mBEEF run on rhombohedral CoPtH₆ in No. 148 finished: formation energy per atom = 0.17 eV per atom
HSE06 run on Ag2Zn3Al in R-3m finished: formation energy per atom = 0.00 eV per atom
HSE06 run on monoclinic Rb₄TeSeS₄ in No. 8 finished: formation energy per atom = -0.88 eV per atom
WC run on tetragonal HfZrRu₂Bi₂ in No. 115 (remark: doubtful: it includes the strain energy of another functional's geometry) finished: formation energy per atom = -0.27 eV per atom
HSE06 run on Ni2AgAl3 in P4/mmm (remark: doubtful: it includes the strain energy of another functional's geometry) finished: formation energy per atom = -0.51 eV per atom
HSE06 run on rhombohedral Sc₃In₂Al₂N₇ in No. 166 finished: formation energy per atom = -1.11 eV per atom
PET-OMat-S (machine-learned potential) run on MnFeSn2 in Fm-3m finished: formation energy per atom = 0.34 eV per atom
r2SCAN run on Mg3PtSi3Ge2 in P-62m finished: formation energy per atom = -0.17 eV per atom
r²SCAN+SOC run on tetragonal ordered Hf₀.₅Zr₀.₅Ag in No. 99 finished: formation energy per atom = -0.12 eV per atom
r²SCAN+rVV10 run on monoclinic MgWO₄ (magnesium tungstate) in No. 15 finished: formation energy per atom = -2.62 eV per atom; vs measured: MgWO4 (P2/c): formation enthalpy = -345.2 kcal/mol (298 K)
SevenNet-l3i5 (machine-learned potential) run on hexagonal YLaNi₄Ga₂ in No. 187 finished: formation energy per atom = -0.54 eV per atom
vdW-DF3-opt2 run on rhombohedral InAl₂BP₄ in No. 160 (remark: doubtful: it includes the strain energy of another functional's geometry) finished: formation energy per atom = -0.23 eV per atom